Calculated properties

| Crystal | Symmetry | System | Functional | Remark | Result |
|---|---|---|---|---|---|
| CoPt2Ni2Si4 (cobalt platinum nickel silicide) | P3m1, No. 156 | (11-20) facet, film thickness 7.8 Å | r²SCAN | - | near-Fermi-level density of states (DOS, window half-width ≈ 0.2 eV) 0.600 states/eV per atom |
| LaYBiTe (lanthanum yttrium bismuth telluride) | R3m, No. 160 | - | PET-MAD-S 1.6 (machine-learned potential) | - | isotropic shear modulus μ (Hill approximation) 22.31 GPa; polycrystalline Young's modulus (Hill) 58.05 GPa; elastic constant C11 80.04 GPa; elastic constant C12 28.80 GPa; elastic constant C13 40.49 GPa; elastic constant C33 59.74 GPa |
| MgCd2STe2 | P3m1, No. 156 | Hg dopant on a Cd site (next to 3 S and 1 Te), sublattice concentration 1/8 | r²SCAN | - | substitution energy 1.07 eV |
| Co2PtNi2 | - | (10-11) film, about 9 Å thick (on the ordered crystal's own axes) | HSE06 | doubtful | electron work function 4.45 eV |
| TaMoSe3Te | Cm | - | r2SCAN+D3(BJ) | - | mean interlayer d-spacing 6.686 angstrom |
| LiDySe2 (lithium dysprosium selenide) | R-3m, No. 166 | - | r²SCAN | - | net magnetization 1.25 Bohr magnetons per atom |
| CsCl-type cobalt monosilicide | - | Cu dopant on a Co site, sublattice concentration 1/16 | MACE-MPA-0 (machine-learned potential) | - | substitution energy 1.89 eV |
| LaPdCuGa intermetallic | R3m, No. 160 | (11-20) facet, film thickness 8.7 Å | PBEsol | - | electron work function 3.85 eV |